Calculated properties

r2SCAN predicts that an ordered alloy with Be substituting for 1 of 8 Al atoms in aluminum nitride (space group P6₃mc, #186) (wurtzite structure, neutral Al7BeN8 cell of symmetry P3m1, in tension along [0001], other stresses relaxed) has a minimum Be–N distance at maximum stress among atoms that are neighbors in the unstrained crystal of 1.84 Å, a longest Be-N distance at maximum stress among pairs that are neighbours in the undeformed lattice of 2.06 Å, a minimum Al–N distance at maximum stress among atoms that are neighbors in the unstrained crystal of 1.88 Å and a longest Al-N distance at maximum stress among pairs that are neighbours in the undeformed lattice of 2.01 Å.